Calculated properties

Q: What does r2SCAN+rVV10 give for the reaction Sn-O + CH3OH → Sn-OCH3 + H-O of one molecule with one Sn-O bond in SnO₂ (amorphous) (at one 2.11 Å bond picked as typical, with the attacked Sn bonded to 6 O, and the leaving O to 3 Sn at angles of 104° and 104° to the bond, in the product) (remark: a learned potential made the glass; other bonds change too; the molecule falls apart with no barrier)?
A: The distance of the departing oxygen atom from the attacked tin atom is 3.28 angstrom, the Sn–O distance (attacked atom to the molecule's O) is 2.13 angstrom, the distance between the O of the molecule and the transferred H is 1.60 angstrom and the distance d(O–H) between the leaving and transferred atoms is 0.99 angstrom.